Simulation summary

formula & case & theory & result \\
\hline
gaseous TiCl3⁻ & triplet, anion of: titanium trichloride & ωB97X-D3(BJ) & Hirshfeld charge on Ti 0.16 e; min. signed Hirshfeld charge on one Cl atom -0.40 e; most positive Cl net atomic charge by Hirshfeld partitioning -0.37 e; Hirshfeld atomic spin population of titanium 1.88; lowest Hirshfeld spin population on a single Cl atom 0.02; maximum Hirshfeld spin population on a single Cl atom 0.05 \\
gaseous TiEtCl2⁺ & singlet, cation of: dichloro(ethyl)titanium & ωB97X-D3(BJ) & Hirshfeld charge on Ti 0.69 e; net Hirshfeld charge on the Et ligand 0.33 e; net charge on each Cl atom from Hirshfeld population analysis -0.01 e \\
gaseous Ti(OMe)2⁺ & doublet, cation of: dimethoxotitanium & ωB97X-D3(BJ) & Hirshfeld charge on Ti 1.07 e; Hirshfeld partial charge of each methoxide ligand -0.04 e; Hirshfeld atomic spin population of titanium 1.01; Hirshfeld α − β electron population on each methoxo ligand -0.01 \\
gaseous Ti(SiH3)Cl3⁺ & doublet, rearranged, cation of: trichloro(silyl)titanium & ωB97X-D3(BJ) & Hirshfeld charge on Ti 0.51 e; min. signed Hirshfeld charge on one Cl atom -0.06 e; most positive Cl net atomic charge by Hirshfeld partitioning 0.12 e; Hirshfeld atomic spin population of titanium 0.95; lowest Hirshfeld spin population on a single Cl atom -0.01; maximum Hirshfeld spin population on a single Cl atom 0.03 \\
gaseous TiCl2(OMe)2 & name: dichlorodimethoxotitanium & ωB97X-D3(BJ) & Hirshfeld charge on Ti 0.55 e; net charge on each Cl atom from Hirshfeld population analysis -0.20 e; minimum Hirshfeld charge of any OMe ligand -0.08 e; most positive Hirshfeld partial charge on a single methoxide ligand -0.07 e \\
gaseous TiCl2(NMe2)2⁻ & doublet, anion of: dichlorobis(dimethylamido)titanium & ωB97X-D3(BJ) & Hirshfeld charge on Ti 0.34 e; net charge on each Cl atom from Hirshfeld population analysis -0.38 e; net Hirshfeld charge of each dimethylamido group -0.29 e; Hirshfeld atomic spin population of titanium 0.90; Hirshfeld spin density on each chlorine atom 0.03; Hirshfeld spin population per dimethylamido ligand 0.03 \\
gaseous TiCp2 & name: bis(cyclopentadienyl)titanium & ωB97X-D3(BJ) & Hirshfeld charge on Ti 0.22 e; Hirshfeld charge per Cp ligand -0.11 e; Hirshfeld atomic spin population of titanium 1.70; Hirshfeld spin population on each cyclopentadienyl ligand 0.15 \\
gaseous TiCpBr3 & name: tribromo(cyclopentadienyl)titanium & ωB97X-D3(BJ) & Hirshfeld charge on Ti 0.29 e; cyclopentadienyl Hirshfeld charge q(Cp) 0.17 e; net charge on each Br atom from Hirshfeld population analysis -0.15 e \\